Na2MoO4 (Fddd), Nb substituting for Mo, 1 in 4
functional: LDA
remark: doubtful: it includes the strain energy of another functional's geometry
substitutional energy: 1.2 eV

CoNi2Zn (P4/mmm)
functional: PET-OMat-S (machine-learned potential)
ΔEf: -0.1 eV per atom

AuAg (Pmma, orthorhombic)
functional: PBEsol
volume: 17 A^3/atom

ordered In0.5Ga0.5N (Cc, monoclinic), neutral Ga vacancy (site 2 of 2), relative to the pure elements, supercell of 32 atoms
functional: MACE-MPA-0 (machine-learned potential)
ΔEf: 6.0 eV

BaAlGeF (P4/nmm, tetragonal), (101) slab, 3.9 Å thin film
functional: r2SCAN
electron affinity (EA): 2.4 eV

Ti5Ge3 (P6_3/mcm, hexagonal), Pt-on-Ge substitution, 1 out of 12
functional: r2SCAN
substitutional energy: 0.2 eV

La2PtPdP2 (P-6m2, hexagonal), As-on-P substitution (next to 3 Pd), 1 out of 8
functional: r2SCAN
substitutional energy: 0.2 eV

orthorhombic lanthanum yttriate
functional: r2SCAN
volume: 15 A^3/atom

Ti3SiO8 (Cm), neutral Ti vacancy (5-fold site), 36-atom cell
functional: r2SCAN+rVV10
calculated widest band gap in the vicinity of the Fermi level: 1.869 eV
calculated energy gap between occupied and unoccupied states: 0.887 eV

Mo3Ir (Pm-3n)
functional: vdW-DF
electronic DOS in a window of about ±0.4 eV centered on the Fermi energy: 1.124 states/eV per atom

ordered Mg0.2Cd0.8Se0.2Te0.8 (Cm, monoclinic), Sb-on-Te substitution (site 4 of 4), doped with 12.5% antimony
functional: r2SCAN+rVV10
calculated widest band gap in the vicinity of the Fermi level: 1.007 eV
calculated energy gap between occupied and unoccupied states: 0.000 eV

ordered Sr2InAu3Sn1.5Ge2.5 (Fmm2, orthorhombic)
functional: optPBE-vdW
ΔEf: -0.5 eV per atom

Tl2VF6 (Fm-3m), neutral F interstitial, 36-atom cell, from the pure elements
functional: PBEsol
ΔEf: 0.2 eV

Y3PtPd2In3 (P-62m, hexagonal), (10-10) slab, 13.1 Å thin film
functional: HSE12s
remark: doubtful
electronic DOS in a window of about ±0.2 eV centered on the Fermi energy: 0.556 states/eV per atom

ZrNiCuZn (F-43m, cubic)
functional: TM
electronic DOS in a window of about ±0.4 eV centered on the Fermi energy: 0.695 states/eV per atom

ScZr2Al (P4/mmm, tetragonal), neutral Zr vacancy, relative to the pure elements, supercell of 32 atoms
functional: PET-OMat-S (machine-learned potential)
ΔEf: 2.0 eV